Calculated properties

Crystal  Symmetry  Theory  Bulk modulus [GPa]  lab value
wurtzite ZnSe  P63mc  PET-OMAD-S (machine-learned potential)  64  ZnSe (F-43m): bulk modulus 64.57 GPa